{"compound": "gas-phase ligand-exchange reaction WOF₄ + Al(CH₃)₂Cl → WOClF₃ + Al(CH₃)₂F", "method": "r2SCAN-D4//ωB97X-D3(BJ)", "remark": "not checked against measurements", "enthalpy of reaction at 298 K [kJ mol⁻¹]": 3.6}
{"compound": "gas-phase ligand-exchange reaction Sc(CH₃)Br₂ + Al(CH₃)₃ → Sc(CH₃)₂Br + Al(CH₃)₂Br", "method": "PW6B95-D3(BJ)//ωB97X-D3(BJ)", "remark": "not checked against measurements", "enthalpy of reaction at 298 K [kJ mol⁻¹]": 59.1}
{"compound": "zircon-type ZrSiO₄", "system": "P_Si-P_Si associate, charge +1, spin 1/2, about Cs symmetry, nucleus: Zr with 8 O at 2.18 to 2.37 Å, with the most spin", "method": "HSE", "remark": "hardly checked against measurements for such a metal; this charge is never the stable one; much of the isotropic part may be the PAW potential's error; the isotropic part is numerically unsure by about 3 MHz; the orbital term is left out, and may be large; the isotropic part lacks core polarization", "⁹¹Zr isotropic hyperfine coupling constant [MHz]": 163}
{"compound": "an O vacancy near the interface of Hf0.5Zr0.5O2/SiO2 on Si(001)", "system": "4.6 Å into the amorphous Hf0.5Zr0.5O2 from interface 2, the first interface of SiO2 with Hf0.5Zr0.5O2, at a site bonded to 2 Hf + 1 Zr", "method": "HSE", "remark": "one site in one model", "net magnetic moment (spin only) in charge state 0 [μ_B]": 0.00, "shortest Zr–Hf separation across the vacancy, charge state 0 [Å]": 3.14}
{"compound": "sapphire (aluminum oxide)", "system": "Ir_Al, spin-1/2 center with charge -1 and roughly C1 symmetry", "method": "r2SCAN on HSE06 geometries", "N↑ − N↓ summed over all Al atoms [electrons]": 0.00, "N↑ − N↓ summed over all Ir atoms [electrons]": 0.71, "N↑ − N↓ summed over all O atoms [electrons]": 0.28}
{"compound": "added boron atom in amorphous WSi₂", "system": "in one cell, at the most stable site, with nearby atoms Si 1.99, Si 2.03, Si 2.04, Si 2.14, W 2.27, W 2.29 Å away, without zero-point energy", "method": "r²SCAN", "remark": "not checked against measurements; the glass itself settled at a site, which makes this unsure; a learned potential made the glass", "solution energy at the most stable site per atom, relative to α-rhombohedral B [eV]": 0.06}
{"compound": "Al2O3 on Al0.25Ga0.75N(0001)", "system": "Al atom (bonded to 3 N at 1.87 to 1.89 Å and 1 S at 2.24 Å; bonded to the added S; 1.7 Å into the Al0.25Ga0.75N from the interface at the N face (000-1) of Al0.25Ga0.75N) at an N dangling bond (backed by two Ga and one Al) with S in place of the N (charge 0; 0.6 Å into the Al0.25Ga0.75N from the interface at the N face (000-1) of Al0.25Ga0.75N) in a stack", "method": "HSE", "remark": "one small model of the interface; the glass has partly ordered", "q_IAO(Al) in the ground state [e]": 0.97}
{"compound": "the reaction Ru(cyclo[CCHCHCHCH])* → Ru* + cyclo[CCHCHCHCH]* on Al/Ru-terminated RuAl(110)", "method": "r2SCAN+rVV10//rev-vdW-DF2", "remark": "this method puts whole depositions too far uphill; an adsorbate's ring lies on the surface, and has nearly left its metal; the slab's lower magnetic state isn't used", "energy of reaction with all species adsorbed separately [eV]": 0.90}
{"compound": "wurtzite aluminum nitride", "space_group": "P6₃mc, #186", "system": "Zr_Al-Hᵢ associate, charge 0, atom: N with 4 Al at 1.91 to 1.95 Å and 1 Zr at 2.92 Å, 2.9 Å from the defect", "method": "HSE06 ΔSCF on r2SCAN geometries", "remark": "such values missed their lab check", "E_B(N 1s) − E_B(N 1s, perfect crystal) [eV]": 0.37}
{"compound": "amorphous Ga-Zn oxide (Ga:Zn = 2:1)", "system": "O atom (bonded to 2 Ga and 1 Zn; 2.32 Å from the defect) at an O vacancy with one H 2.3 Å away (charge -1; as H on metal; the missing O was bonded to 2 Ga and 1 Zn; the metals nearest to the vacant site are Zn at 1.2 Å, Ga at 1.7 Å, Ga at 2.5 Å, Ga at 3.0 Å and Ga at 3.1 Å)", "method": "HSE06 on r2SCAN geometries", "remark": "such values missed their lab check; a learned potential made the glass; metals trap two of the electrons; the sign means little, as η is near 1", "C_Q(¹⁷O) [MHz]": 4.88}
{"compound": "wurtzite GaN", "space_group": "P63mc", "system": "Mn on Ga's site, charge +1, spin 3/2, about Cs symmetry, nucleus: Ga with 4 N at 1.93 to 2.00 Å, 3.16 Å from the atom with the most spin, mean of 2 alike", "method": "r2SCAN on HSE06 geometries", "remark": "the isotropic part lacks core polarization; in a test radical the isotropic part was over 25% off the all-electron value", "isotropic hf interaction constant a of ⁶⁹Ga [MHz]": 14.7, "axial hyperfine coupling constant b of ⁶⁹Ga (with A∥ = a + 2b) [MHz]": 0.81}
{"compound": "As vacancy near the pseudomorphic Al₀.₂₅Ga₀.₇₅As/GaAs(001) interface", "system": "depth 9.2 Å in GaAs from interface 1, 4 Ga nearest neighbours", "method": "r²SCAN", "remark": "one site in one model; the defect moves or rebonds away from this site; not converged with the cell's size; the same calculation in HSE06 missed its lab check", "spacing of the (q/q−1) and (q+1/q) charge transition levels, U_eff = ε(q/q−1) − ε(q+1/q), at q = -1 [eV]": 0.33, "spacing of the (q/q−1) and (q+1/q) charge transition levels, U_eff = ε(q/q−1) − ε(q+1/q), at q = -2 [eV]": -0.24}
{"compound": "gaseous GaH(NMe3)", "system": "name: hydrido(trimethylamine)gallium", "method": "binary-encounter-Bethe (BEB) theory on Hartree-Fock orbitals with an ωB97M-V threshold", "remark": "this method missed its lab check", "maximum total electron-impact ionization cross section [Å²]": 14.4}
{"compound": "4-atom Nb nanocluster on the (101) face of α-cristobalite SiO₂ carrying 2.4 Me3SiO groups/nm² and 2.4 OH groups/nm²", "system": "best structure from the search, no reaction with the substrate", "method": "r2SCAN+rVV10", "remark": "this method missed its lab check; an atom lies within the surface; may include a change of the surface itself; rests on an intact structure that is metastable against reacting with the surface", "binding energy per atom relative to isolated adatoms (positive = bound) [eV]": 2.53, "energy required to detach a single atom from the cluster onto the bare surface as an isolated adatom [eV]": 3.88}
{"compound": "(0001) face of beta-Si₃N₄ carrying 6.0 OH and 6.0 NH groups per square nanometer", "system": "etch step (*N)2(*NH)Si(OH) + H2O(g) + H2O(g) → (*N)2Si(OH)2···*NH2 + H2O(g) (H2O adding across the Si-N back bond (to *NH), with a second H2O as the proton's relay), cell area 1.50 nm²", "method": "HSE06-D3(BJ)//r2SCAN+rVV10", "remark": "r2SCAN+rVV10 missed its lab check on barriers; a higher saddle may lie on the way; the surface is metastable, as it has a lower form", "intrinsic activation barrier (referenced to the adsorbed reactants) [eV]": 2.98, "E(TS) − E(separated reactants) [eV]": 1.77, "E_a,rev (from adsorbed products) [eV]": 1.22}
{"compound": "amorphous indium-gallium oxide (1:5 In:Ga)", "system": "Ga atom (bonded to 4 O; to 5 O without the defect; 3.80 Å from the defect) at an O vacancy holding one H (charge +1; as H on metal; the missing O was bonded to 1 In and 2 Ga; nearest metals Ga at 1.8 Å, In at 2.3 Å, Ga at 3.0 Å, Ga at 3.6 Å and Ga at 3.7 Å)", "method": "r²SCAN", "remark": "not checked against measurements; a learned potential made the glass; includes a lasting rearrangement of the glass; without the cell's charged background, about 0.2 eV higher per unit of positive charge; with the core hole its sign may differ", "Ga 1s BE shift (initial state only) vs. mean Ga BE of the defect-free film [eV]": -0.25, "initial-state ΔBE(Ga 1s) vs. the same atom without the defect [eV]": -0.27}
{"compound": "interstitial C beneath the Ni-terminated (100) surface of δ-Ni₂Si", "system": "axis convention b < a < c, θ(C) = 1.9 nm⁻², preferred site 0–2.15 Å deep", "method": "RPBE on rescaled rev-vdW-DF2 geometries", "remark": "the same calculation in rev-vdW-DF2 missed its lab check on pure metals; the clean slab may be magnetic", "E_abs(C) relative to gas-phase CH₄ minus 2 H₂ (negative = energetically favorable) [eV]": 3.35}
{"compound": "the gas-phase dissociation MgCp(OtBu) → MgCp + OtBu", "method": "r2SCAN-D4//ωB97X-D3(BJ)", "remark": "not checked against measurements", "energy required to break the bond at T = 0 K [eV]": 3.92}
{"compound": "amorphous gallium-zinc oxide (1:1 Ga:Zn)", "system": "O atom (bonded to 2 Ga and 2 Zn; to 2 Ga and 1 Zn without the defect; 2.58 Å from the defect) at interstitial H (charge -1; as H on metal; nearest metals Zn at 1.6 Å, Zn at 2.2 Å, Zn at 2.4 Å, Zn at 2.8 Å and Ga at 2.8 Å)", "method": "LAK on r2SCAN geometries", "remark": "such values missed their lab check; a learned potential made the glass; usually not the lowest form at this charge; includes a lasting rearrangement of the glass", "C_Q(¹⁷O) [MHz]": -4.40}
{"compound": "GeSe glass", "system": "reaction Ge-Ge + H2S → Ge-SH + H-Ge of one molecule with one Ge-Ge bond, lowest obtained in a survey of bonds of the same type", "method": "rev-vdW-DF2 on r2SCAN+rVV10 geometries", "remark": "barely checked against measurements; a learned potential made the glass; probably about 0.2 eV too low, to judge by coupled cluster on molecules; includes a lasting rearrangement of the glass", "E(TS) − E(free molecule) − E(empty glass) [eV]": 0.72}
{"compound": "ordered Hf₀.₅Zr₀.₅O₂", "space_group": "Pc, #7", "system": "Al_Hf-W_Hf associate, polar orthorhombic phase, Hf and Zr in alternate (001) planes, charge 0, spin 1/2, about C1 symmetry, nucleus: W with 7 O at 1.89 to 2.29 Å, part of the defect and with the most spin", "method": "r2SCAN on HSE06 geometries", "Voronoi atomic spin population ρ [electrons]": 0.732}
{"compound": "amorphous indium-zinc oxide (5:1 In:Zn)", "system": "In atom (bonded to 6 O; to 5 O without the defect; 2.80 Å from the defect) at interstitial H (charge +1; as a hydroxyl; nearest metals Zn at 2.5 Å, Zn at 2.5 Å, In at 2.7 Å, In at 2.7 Å and In at 2.8 Å)", "method": "r²SCAN", "remark": "not checked against measurements; a learned potential made the glass; without the cell's charged background, about 0.2 eV higher per unit of positive charge; with the core hole its sign may differ", "In 1s BE shift (initial state only) vs. mean In BE of the defect-free film [eV]": 0.20, "initial-state ΔBE(In 1s) vs. the same atom without the defect [eV]": -0.06}
{"compound": "interstitial Si near the interface of SiO2 on Si(001) (model 3)", "system": "in amorphous SiO₂, 0.2 Å from interface 1, coordinated by 2 O and 2 Si in charge state +2 and by 1 O and 2 Si in charge state 0", "method": "HSE", "remark": "one site in one model; the defect moves or rebonds away from this site; its depth differs with its charge; this method missed its lab check", "E(+1/0) − E_V, with E_V of Si [eV]": 0.13, "(+1/0) charge transition level below the CBM of Si [eV]": 1.00, "+1/0 CTL referenced to the VBM of amorphous SiO₂ [eV]": 3.57, "E_c − E(+1/0), amorphous SiO₂ [eV]": 3.91}
{"compound": "amorphous indium-gallium oxide (3:1 In:Ga)", "system": "O atom (bonded to 4 In; 3.51 Å from the defect) at an O vacancy (charge 0; the missing O was bonded to 2 In and 2 Ga; nearest metals Ga at 1.5 Å, Ga at 1.7 Å, In at 2.5 Å, In at 2.7 Å and In at 3.6 Å)", "method": "HSE06 on r2SCAN geometries", "remark": "such values missed their lab check; a learned potential made the glass", "C_Q(¹⁷O) [MHz]": -1.67}
{"compound": "MeCpH-forming step cyclo[C(CH₃)CH₂CH₂CHCH]* → MeCpH* + H* on Rh (100)", "system": "MeCpH: 1-methylcyclopentadiene", "method": "optB88-vdW//rev-vdW-DF2", "remark": "not checked against measurements", "energy of reaction with all species adsorbed separately [eV]": -0.39}
{"compound": "S replacing As near the interface of Al₂O₃ on As-terminated In₀.₅Ga₀.₅As(001)", "system": "4.0 Å beneath the top (001) surface of In₀.₅Ga₀.₅As, As-terminated, in contact with Al₂O₃, interface 1", "method": "TASK", "remark": "one site in one model; shallow levels aren't counted", "stable charge state for E_F from E_V to E_C in In₀.₅Ga₀.₅As [e]": 1}
{"compound": "nickel monosilicide (NiSi)", "space_group": "Pnma, #62", "system": "freestanding (010) thin film (t = 3 nm), slab of 18 atomic layers, ordered H adlayer (3.5 atoms/nm²) on the top surface, 300 K, transport along [100]", "method": "RPBE on rescaled r2SCAN geometries", "remark": "not checked against measurements", "ballistic conductance per unit width [G₀/nm]": 19.6, "area-normalized ballistic conductance [×10¹⁵ S/m²]": 0.499, "ballistic conductance per unit area normalised by its bulk value": 0.782, "bulk-normalized conductivity (CRTA, same τ as bulk)": 0.616, "ballistic conductance normalised by that of the bare film for the same transport direction": 0.901}
{"compound": "diamond-cubic Ge", "space_group": "Fd-3m", "system": "Al on Ge's site next to S on Ge's site, at the measured lattice, charge 0, spin 1/2, about C3v symmetry, nucleus: Ge with 3 Ge at 2.45 to 2.46 Å and 1 S at 2.51 Å, with the most spin, mean of 3 alike", "method": "PBEsol on HSE06 geometries", "remark": "the cell is far too small for this state; sensitive to the k-mesh", "Voronoi atomic spin population ρ [electrons]": 0.083}
{"compound": "bare Ag(111) following bromine adsorption, 13.9 × 10¹⁴ cm⁻² Br added", "system": "removal of one surface atom as AgBr(g), 0.86 nm² supercell", "method": "RPBE//r2SCAN+rVV10", "remark": "not checked against measurements; a rebuilt layer, which a real surface needn't reach; an upper bound", "ΔE_removal at the most favorable site found, with any ligands drawn from the surface [eV]": 1.11}
{"compound": "Ga₂O₃ in the amorphous phase", "system": "Ga atom (bonded to 4 O; 3.19 Å from the defect) at an O vacancy holding one H (charge +1; as H on metal; the missing O was bonded to 3 Ga; nearest metals Ga at 1.8 Å, Ga at 2.1 Å, Ga at 2.4 Å, Ga at 3.2 Å and Ga at 3.5 Å)", "method": "LAK on r2SCAN geometries", "remark": "such values missed their lab check; a learned potential made the glass", "⁷¹Ga C_Q [MHz]": 15.8}
{"compound": "bismuth cluster (n = 6) on a monolayer MoSe₂ support", "system": "not reacted with the substrate", "method": "rev-vdW-DF2", "remark": "the same calculation in r2SCAN+rVV10 missed its lab check; the flat form isn't level", "E(heaped or upright) − E(flat-lying) [eV]": -1.84}
{"compound": "amorphous In-Zn oxide (In:Zn = 1:3)", "system": "O atom (bonded to 1 In and 3 Zn; 3.22 Å from the defect) at interstitial H (charge -1; as a hydroxyl; nearest metals Zn at 2.2 Å, Zn at 2.4 Å, Zn at 2.5 Å, Zn at 2.5 Å and Zn at 2.6 Å)", "method": "r²SCAN", "remark": "not checked against measurements; a learned potential made the glass; it may ionize in a larger cell; metals trap two of the electrons, and in HSE06 such forms are almost never as stable as charge +1; without the cell's charged background, about 0.2 eV higher per unit of positive charge; with the core hole its sign may differ", "O 1s BE shift (initial state only) vs. mean O BE of the defect-free film [eV]": 0.04, "initial-state ΔBE(O 1s) vs. the same atom without the defect [eV]": 0.27}